formula; symmetry; theory; cell volume per atom [Å3/atom]
Li4Mg3Hg2; C2/m; DFT (r2SCAN); 18.6
Cs2MnI4; Pnma; r2SCAN+U+rVV10; 46.6